- Zr2BiO2 (I4/mmm, #139): r2SCAN bulk modulus 142 GPa
- Ga3YN4 (Cm, #8): r2SCAN bulk modulus 158 GPa
- Re2YSiC (Pnma, #62): r2SCAN bulk modulus 215 GPa
- AsPO5 (P2_12_12_1, #19): r2SCAN bulk modulus 120 GPa